Calculated properties

thermal ALD of Ru on Ru(10-11) from RuCp2, then N2H4 (doses: 10 Pa for 2 s then 100 Pa for 10 s, with 5 s purges) was studied in a mean-field microkinetic model on optB88-vdW//rev-vdW-DF2 (worse than guessing on published processes) (remark: this model missed its lab check; the model has no sink for the precursor's carbon, so any that stays limits growth; no growth of Ru, with solid C favoured; that may be false, as this functional puts deposition too far uphill), where its net Ru atom uptake per ALD cycle at 100 °C equals 0.00 atoms/nm², its net Ru atom uptake per ALD cycle at 200 °C equals 0.00 atoms/nm² and its net Ru atom uptake per ALD cycle at 300 °C equals 0.00 atoms/nm².